Simulation summary

At the LAK on r2SCAN geometries level, an O atom (bonded to 1 Ga and 3 Zn at 1.97 to 2.03 Å) in melt-quenched amorphous InGaZnO4 (quench rate 270 K/ps) (sample 3, generated by quenching, no defect introduced) (remark: such values missed their lab check; a learned potential made the glass) shows a ¹⁷O quadrupole coupling C_Q (eQV_zz/h) of -2.87 MHz.
According to rev-vdW-DF2, the band of the scissor of NH2 bonded to Si (mixed with the antisymmetric deformation of CH3 bonded to N; one mode per cell) at the reacting site after the step N-H* + SiMe2(NMe2)2 → N-SiMe2(NMe2)* + HNMe2 on β-Si3N4(0001) (NH2: 6.0 nm⁻², NH: 6.0 nm⁻²) (1.5 nm² supercell) (remark: not checked against measurements; the product may have lower forms) has an integrated IR absorption intensity per cell, polarised along the surface normal of 5.2 km/mol.
According to RPBE//rev-vdW-DF2, AlH2Cl* on Mo(110) (remark: the same calculation in rev-vdW-DF2 missed its lab check; some starts fell apart, so it may be short-lived) has a chemisorption or physisorption energy (negative if bound) of -2.58 eV and a formation energy relative to Al(s), HCl(g) and H2(g) of -2.78 eV.
At the r2SCAN+rVV10 level, polar orthorhombic (Pca21) Hf0.5Zr0.5O2 with Y on 6.25% of the cation sites and compensating vacancies on 1.56% of the O sites ((111) film at -2% biaxial strain, one quasi-random Hf15Zr15Y2O63 cell) shows a mass density of 8.191 g/cm³ and an effective polar vibrational mode frequency of 314 cm-1.
At the r2SCAN+rVV10 level, AlCl3 adsorbed on bare Ti(0001) (coverage 0.84 per nm², intact) (remark: may include a change of the slab's magnetic state; the slab's magnetism is unchecked; the slab's magnetism is probably much exaggerated; at best metastable, as a reacted form is lower in r2SCAN+rVV10) shows a substrate deformation energy E_def,sub of 1.59 eV, an adsorbate contribution to the deformation energy of 2.35 eV, an adsorbate-surface interaction energy E_int at the adsorbed geometry of -7.11 eV, an adsorption energy contribution from nonlocal vdW correlation of -0.40 eV, a ZPE change on adsorption of 0.00 eV and a harmonic wavenumber of the highest-frequency adsorbate mode of 408 cm-1.
At the B3LYP-D4/C-PCM level, the first transition state in the aqueous cleavage of the Ti-O bond of Ti(OH)3-OTi(OH)3 (a cluster model of TiO2) by HF2⁻ with NH4⁺ (3 further explicit waters, etchant at 1 mol/L, its parts already together, a path on which the metal first binds the new group; at this point: Ti-F forms) shows a titanium–oxygen separation along the bond to the leaving group of 1.826 angstrom, a magnitude of the imaginary vibrational frequency of 102 cm-1, a d(Ti–F) of the forming bond of 2.747 angstrom and a bond angle between the attacking and departing groups of 79 deg.
At the DFT (r2SCAN) level, an O atom (bonded to 2 Ga and 1 Zn; 3.69 Å from the defect) at an O vacancy holding two H (charge +2; as one H on metal and a hydroxyl; the missing O was bonded to 2 Ga and 2 Zn; nearest metals Ga at 1.8 Å, Zn at 2.6 Å, Zn at 2.9 Å, Ga at 3.0 Å and Zn at 3.1 Å) in amorphous Ga-Zn oxide (Ga:Zn = 1:1) (remark: not checked against measurements; a learned potential made the glass; without the cell's charged background, about 0.2 eV higher per unit of positive charge; with the core hole its sign may differ) shows an initial-state O 1s core-level binding energy shift relative to the O average in the defect-free film of 0.30 eV and an O 1s binding energy shift in the initial-state approximation, relative to the same atom without the defect of -0.04 eV.
According to DFT (r2SCAN), substitutional Te on the Si site at the 90° Shockley partial dislocation in Si (space group No. 227) (Burgers vector 1/6⟨112⟩, line along ⟨110⟩, glide plane (111), core structure: glide set, with the double-period reconstruction, one defect per 15.4 Å of line) (remark: not checked against measurements) has a (+1/0) transition level above the bulk valence band maximum for the defect at the dislocation core of 0.42 eV, a charge transition level ε(+2/+1) in the bulk, relative to the VBM of 0.42 eV and a charge transition level ε(+1/0) in the bulk, relative to the VBM of 0.67 eV.
According to r2SCAN with HSE06 band edges, a cerium substitutional on aluminum (Ce(Al)) in wurtzite AlN (remark: less sure for a partly filled d or f shell; the host's gap may be too narrow; not checked against measurements) has a (0/+) level relative to the valence band maximum of 2.94 eV, a (0/+) level's depth below the conduction band minimum of 2.66 eV, a (-/0) level relative to the valence band maximum of 5.46 eV and a (-/0) level's depth below the conduction band minimum of 0.14 eV.
At the HSE06 on r2SCAN+rVV10 geometries level, polar orthorhombic (Pca21) ZrO2 with Ga on 6.25% of the cation sites and compensating vacancies on 1.56% of the O sites ((111) film at +2% biaxial strain, one quasi-random Zr30Ga2O63 cell) (remark: not checked against measurements) shows a calculated VBM–CBM gap (counting any defect levels) of 5.09 eV.
According to RPBE//rev-vdW-DF2, cyclo[C(CH(CH3)2)CH2CH2CH(CH3)CHCH]* on Ru(10-15) (remark: the same calculation in rev-vdW-DF2 missed its lab check) has a formation energy ΔEf with respect to gaseous CH4 and H2 of 8.84 eV.
According to RPBE, Σ3 [1-10] asymmetric tilt grain boundary with (55-4)/(-1-18) boundary planes in fcc Al (remark: the same calculation in r2SCAN missed its lab check) has a grain boundary energy per unit area of 0.373 J/m².
At the r2SCAN+rVV10 level, a top Al atom (originally bonded to 3 O) carrying 3 acac (the surface has 3 H on its O atoms) on pristine α-Al2O3(0001) (surface unit cell of 1.37 nm²) (remark: a state may be metastable; crowded by its periodic images) shows a Bader partial charge on the aluminum atom of 2.61 e, an overall QTAIM (Bader) charge of the ligands of -2.68 e, an outward relaxation of the Al atom of 1.11 angstrom, a bond length from the Al atom to its nearest bonded surface atom of 1.78 angstrom and a residual coordination number of the Al atom to the surface of 3.
According to harmonic transition-state theory on RPBE//rev-vdW-DF2, the surface reaction CH3CH(CH3)NCCH2_ads → CH3CH(CH3)N_ads + CH2C_ads at the Al/Ni-terminated (110) surface of NiAl has a decadic logarithm of the forward rate coefficient in s⁻¹ at 200 °C of 0.9, a decadic logarithm of the forward rate coefficient in s⁻¹ at 300 °C of 3.0, a decadic logarithm of the forward rate coefficient in s⁻¹ at 400 °C of 4.5, a log10 of the site-normalized backward rate constant in s⁻¹ at unit coverages, 300 °C of 0.2 and a log10 of the fraction of gas-phase collisions with the surface that lead to reaction at 300 °C of -13.2.
According to transition-state theory on ωB97M-V//r2SCAN+rVV10, the reaction Hf(NMe2)4 → Hf(NMe2)3* + NMe2* (Hf(NMe2)4 = tetrakis(dimethylamido)hafnium) on hydroxylated (-111) surface of monoclinic ZrO2, with 4.5 bridging OH groups per nm² (at a gas pressure of 10 Pa, in a 1.33 nm² simulation cell) (remark: r2SCAN+rVV10 missed its lab check on sticking probabilities; includes a rearrangement of the surface; the product can fall back, so it assumes a further step that takes 1 s; with estimated vibrations) has a log10 of the site-normalised net rate (s⁻¹) at 150 °C, parallel reactions not considered of -5.8, a log10 of the site-normalised net rate (s⁻¹) at 250 °C, parallel reactions not considered of -4.7, a log10 of the site-normalised net rate (s⁻¹) at 350 °C, parallel reactions not considered of -3.9 and a log10 of the site-normalised net rate (s⁻¹) at 450 °C, parallel reactions not considered of -3.5.
According to rev-vdW-DF2, layer of C adatoms on the Si-terminated (112) surface of tetragonal MoSi2 (1.24 nm² surface supercell) (remark: not checked against measurements; the surface itself rearranges; may be far too high, as forms that rebuild the surface were set aside) has an E_f per adsorbate at 7.3 nm⁻² (average, referenced to CH4(g) and H2(g)) of 2.34 eV and an E_f per adsorbate at 8.9 nm⁻² (average, referenced to CH4(g) and H2(g)) of 2.38 eV.
According to rev-vdW-DF2//r2SCAN+rVV10, bis(2,4-dimethylpentadienyl)ruthenium adsorbed on a full inhibitor layer of bis(dimethylamino)dimethylsilane (bound by SiMe2(NMe2)2 + H* → SiC4H12N* + C2H7N; 0.7 per nm²) on methylated a-SiO2 (SiOCH model) with 2.8 Si-CH3 and 1.4 OH per nm² (1.45 nm² surface unit cell) (remark: not checked against measurements; one patch of a glass that a learned potential made; the slab may have a lower form) has an energy of molecular adsorption, with negative values meaning bound of -0.65 eV.
According to a collision-limit estimate on PBE0-D3(BJ), the gas-phase reaction MoO(NMe2)4 → MoO(NMe2)3 + NMe2 (remark: not checked against measurements) has a log10 of the upper-bound first-order rate constant (s⁻¹) in the high-pressure limit at 200 °C of 5.8, a log10 of the upper-bound first-order rate constant (s⁻¹) in the high-pressure limit at 300 °C of 8.3 and a log10 of the upper-bound first-order rate constant (s⁻¹) in the high-pressure limit at 400 °C of 10.0.
At the r2SCAN + one-dimensional multiphonon theory with HSE06 coupling level, a carbon substitutional on oxygen (C(O)) in monoclinic HfO2 (at the O site with 3 Hf neighbors (average distance 2.08 Å), spin moment 0 μB in the +2 charge state and 1 μB in the +1 charge state, with the +2 charge state in a metastable structure) (remark: one charge is never the lowest (negative U); the spin is unsure; a lower electronic state was found; other routes probably dominate; such values missed their lab check badly, and real capture can be far faster) shows a direct nonradiative multiphonon electron capture cross section at T = 300 K, initial charge state +2 of 3e-19 cm².
At the PBEsol ΔSCF on r2SCAN+rVV10 geometries level, a surface Si atom (bonded to 2 Si and 4 Ti, and to S of the adsorbate; 0.2 Å above the adsorbate-free surface's top heavy atom) beside reacted SF6 (split into F3S (on Si) and 3 × F (on Ti)) on bare (001) surface of C54-TiSi2 (θ = 0.64 nm⁻²) (remark: its lab check passed, but had no case like this; the thin slab distorts; the surface is metastable, as it has a lower form; other products may be lower) shows a Si 2p3/2 binding energy (referenced to the Fermi level, calibrated to one measured line) of 99.39 eV and an EB(Si 2p3/2) − EB(substrate Si 2p3/2) of 0.23 eV.
According to r2SCAN-D4//ωB97X-D3(BJ), the gas-phase dissociative electron attachment e⁻ + InMe(OH)2 → InMe(OH) + OH⁻ (remark: not checked against measurements) has a thermochemical onset at 0 K of 1.95 eV.
According to PBE0-D3(BJ)/SMD//B3LYP-D4, the aqueous cleavage of the Zn-O bond of Zn(OH)(H2O)2-OZn(OH)(H2O)2 (a cluster model of an oxide of In, Ga, Zn or Sn, such as IGZO or ITO) by H2SO4 (3 further explicit waters, etchant at 1 mol/L, its parts already together, a path on which the metal first binds the new group) (remark: this method missed its lab check; the metal has fewer neighbors than in many solids, so may react far more easily than its film; the metal may hold too few waters; ωB97M-V's barriers on metals are below measured ones; forms with a further bridge, which can be much lower, were left out) has a ΔG‡(25 °C, largest rise from reactants or any earlier minimum) of 31.8 kJ/mol and a log₁₀(k_TST/s⁻¹) per bond (25 °C, [preassociated etchant] = 1 M) of 7.2.
According to DFT-LDA, wurtzite AlN with Sc on 16.7% of the cation sites ((0001) film at -1% biaxial strain, one quasi-random Al40Sc8N48 cell) (remark: not checked against measurements) has a longitudinal wave velocity along the c axis at constant electric displacement of 9.86 km s⁻¹.
According to r2SCAN+rVV10, NO adsorbed at the bare (101) facet of anatase-phase TiO2 (adsorbed as the whole molecule, 0.86 per square nanometre) has a length of the shortest adsorbate-to-surface N-Ti bond of 2.46 angstrom and a largest-magnitude change in N-O bond length on adsorption (signed) of -0.007 angstrom.